Computed values

crystal & space group & system & theory & remark & result \\
\hline
amorphous mixed oxide of indium, gallium and zinc in the atomic proportions 2:1:2 & - & In atom (bonded to 5 O; 2.68 Å from the defect) at interstitial H (charge +1; as a hydroxyl; nearest metals Zn at 2.3 Å, Ga at 2.5 Å, Zn at 2.5 Å, In at 2.7 Å and Ga at 2.9 Å) & DFT-r2SCAN & not checked against measurements; a learned potential made the glass; without the cell's charged background, about 0.2 eV higher per unit of positive charge; with the core hole its sign may differ & initial-state ΔBE(In 1s) vs. the In mean in the defect-free film 0.00 eV; change in the atom's initial-state In 1s binding energy on introducing the defect 0.03 eV \\
GaSb & F-43m & under a constant hydrostatic pressure of 8 GPa, in tension along [111], other stresses relaxed, stress and strain counted from the hydrostatic state & DFT-r2SCAN & - & tensile Cauchy stress σ at a strain of 1% 1.25 GPa; tensile Cauchy stress σ at a strain of 2.5% 3.11 GPa; tensile Cauchy stress σ at a strain of 5% 6.21 GPa; tensile Cauchy stress σ at a strain of 7.5% 9.14 GPa; tensile Cauchy stress σ at a strain of 10% 11.8 GPa; tensile Cauchy stress σ at a strain of 12.5% 14.1 GPa \\
wurtzite Zn$_{0.67}$Mg$_{0.33}$O(0001) film sandwiched between C-terminated TiC(111) electrodes under short-circuit conditions & - & 8 cation planes, zigzag-chain ordering, coherently strained B1 TiC, single domain, planes numbered from the P-tail interface & r2SCAN+rVV10 & not checked against measurements; the electrode is strained by up to 6.1%; an electrode reconstructed; an interface reacted & polar cation–anion offset (out of plane, cation plane no. 1) 1.07 Å; polar cation–anion offset (out of plane, cation plane no. 2) 0.57 Å; polar cation–anion offset (out of plane, cation plane no. 3) 0.57 Å; polar cation–anion offset (out of plane, cation plane no. 4) 0.58 Å; polar cation–anion offset (out of plane, cation plane no. 5) 0.58 Å; polar cation–anion offset (out of plane, cation plane no. 6) 0.57 Å \\
non-crystalline Ga-Zn oxide of metal composition Ga:Zn = 2:1 & - & O atom (neighbours Ga at 1.87 Å (which has 3 O), Ga at 1.88 Å (5 O), Ga at 1.98 Å (5 O); 3.06 Å from the defect) at an O vacancy (charge 0; the missing O was bonded to 3 Ga; nearest metals Ga at 1.4 Å, Ga at 1.6 Å, Ga at 2.0 Å, Zn at 3.4 Å and Ga at 3.5 Å) & LAK ΔSCF on r2SCAN geometries & not checked against measurements; a learned potential made the glass & O 1s chemical shift in binding energy, referenced to the average of all O sites in the defect-free film -0.52 eV \\
amorphous In-Ga-Zn oxide (In:Ga:Zn = 2:3:1) & - & O atom (bonded to 1 In and 2 Ga; 2.86 Å from the defect) at an O vacancy (charge +2; the missing O was bonded to 2 In and 2 Ga; nearest metals Ga at 2.2 Å, In at 2.4 Å, In at 2.5 Å, Ga at 3.0 Å and Ga at 3.3 Å) & LAK on r2SCAN geometries & such values missed their lab check; a learned potential made the glass & ¹⁷O quadrupole coupling constant (C_Q) 5.30 MHz \\
bare molybdenum (110) substrate & - & band of the wag of CH2 bonded to C and Ru (the higher in wavenumber of 2 such; one mode per cell) at the reacting site after the step Ru(dmbd)(CO)3 → Ru(dmbd)(CO)2* + CO* (dmbd = 2,3-dimethylbutadiene), simulation cell of 1.1 nm² & DFT-PBEsol & such values missed their lab check in r2SCAN+rVV10; the product may have lower forms & harmonic frequency 910 cm^-1 \\
bare Ru(0001) slab & - & surface Ru atom (bonded to 9 Ru, and to 2 C of the adsorbate; 0.1 Å above the adsorbate-free surface's top heavy atom) beside intact adsorbed Pt(MeCp)Me3, surface concentration Γ = 0.99 nm⁻² & RPBE ΔSCF on r2SCAN+rVV10 geometries & its lab check passed, but had no case like this; partly dissociated, with a bond stretched by over 18%; at best metastable, as a reacted form is lower & Ru 3d5/2 BE (vs. E$_F$, one-point calibration to experiment) 279.77 eV; XPS chemical shift of Ru 3d5/2 from the substrate component -0.23 eV \\
bare Au(111) & - & ordered monolayer of the phosphonic acid C10H6F17O3P (R-PO(OH)2 → RPO3* + H2, R = 1H,1H,2H,2H-perfluorodecyl) & optB88-vdW on rev-vdW-DF2 geometries & this kind of calculation missed its lab check; without the herringbone reconstruction & most favourable monolayer density in terms of energy per molecule (of 2.29, 2.75 and 3.43) 3.43 molecules/nm² \\
transition state of the gas-phase protolysis MoHCp(CO)3 + HCl → MoHCl(CO)3 + CpH & - & on the singlet potential energy surface & ωB97X-D3(BJ) & - & distance between the H and C atoms of the bond being made 1.74 Å; Mayer bond index for the forming H-C bond 0.17 \\
loss of one H atom from adsorbed CH$_3$CH(CH$_3$)CH(CH$_3$)CH$_3$ to the Al/Ru-terminated RuAl(110) surface, leaving CH$_3$CH(CH$_3$)C(CH$_3$)CH$_3$* and H* & - & - & r2SCAN+rVV10//rev-vdW-DF2 & the same calculation in rev-vdW-DF2 missed its lab check; the slab's lower magnetic state isn't used & energy barrier for the surface reaction from the adsorbed initial state 0.96 eV; transition-state energy referenced to the vapour-phase reactant 0.08 eV \\
4H-SiC & - & complex of a Mg substitutional on Si and interstitial C, 4H polytype, charge +1, spin 1/2, on the quasi-cubic site of Si, about Cs symmetry, nucleus: Si with 4 C at 1.87 to 1.95 Å, 3.04 Å from the atom with the most spin, mean of 2 alike & PBEsol on HSE06 geometries & the isotropic part lacks core polarization & isotropic ²⁹Si hyperfine parameter A$_{iso}$ -11.4 MHz; ²⁹Si anisotropic HFCC A$_{aniso}$ (A∥ = A$_{iso}$ + 2A_aniso) -1.99 MHz \\
non-crystalline In-Zn oxide of metal composition In:Zn = 1:5 & - & In atom (bonded to 5 O; 2.72 Å from the defect) at two interstitial H from a split H2 (charge 0; as one H on metal and a hydroxyl; the metals nearest to either H are Zn at 1.6 Å, Zn at 2.4 Å, Zn at 2.5 Å, In at 2.6 Å and In at 2.7 Å) & LAK on r2SCAN geometries & such values missed their lab check, which had only other elements; a learned potential made the glass; includes a lasting rearrangement of the glass & ¹¹⁵In C_Q -146 MHz \\
Bi$_3$SbTe$_6$ & R$\bar{3}$m & Pt at an interstitial site, ordered alloy, under the most favorable growth conditions for the defect, Δμ_Pt = -1.14 eV relative to the elemental phase & r2SCAN+rVV10 with HSE06 band edges & a lower state may be missing; not checked against measurements & defect formation energy of the 0 charge state for E$_F$ at the valence band edge 1.92 eV; midgap formation energy 1.92 eV \\
monoclinic ZrO$_2$ & - & complex of a C substitutional on O and a Ti substitutional on Zr, charge -2, on the O site with 4 Zr at 2.15 to 2.27 Å, atom: Ti with 1 C at 1.90 Å and 6 O at 1.98 to 2.56 Å, part of the defect & r2SCAN ΔSCF & such values missed their lab check, which had only other elements & Ti 2p BE shift referenced to the titanium-on-zirconium defect with charge 0 -2.12 eV; Ti 2p initial-state CLS vs. Ti_Zr (q = 0) -1.87 eV; final-state relaxation contribution to the Ti 2p BE shift (reference: Ti on the Zr sublattice at charge 0) -0.25 eV \\
bare Al(111) & - & surface Al atom (bonded to 11 Al, and to Zn of the adsorbate; 2.3 Å below the adsorbate-free surface's top heavy atom; one of 2 alike) beside the adsorbed product of the step ZnEt* → Zn* + Et* (earlier: ZnEt2 dissociates at its bond to Et), coverage 0.91 per nm² & r2SCAN ΔSCF on r2SCAN+rVV10 geometries & its lab check passed, but had no case like this; the product may have lower forms & Al 2p3/2 BE (vs. E$_F$, one-point calibration to experiment) 72.68 eV; XPS chemical shift of Al 2p3/2 from the substrate component 0.02 eV; Al 2p3/2 initial-state shift vs. the substrate line 0.00 eV; Al 2p3/2 final-state shift vs. the substrate line 0.02 eV \\
bixbyite In2O3 & Ia-3 & Ti on In's site next to interstitial O, charge +2, spin 1/2, on the In site with 6 O at a mean 2.19 Å, about C1 symmetry, nucleus: In with 6 O at 2.13 to 2.24 Å, 4.94 Å from the atom with the most spin & DD-PBE0 on HSE06 geometries & the isotropic part lacks core polarization & isotropic hyperfine coupling constant a$_{iso}$ for ¹¹⁵In -5.18 MHz; anisotropic ¹¹⁵In hyperfine interaction constant b (A∥ = a + 2b) 0.47 MHz \\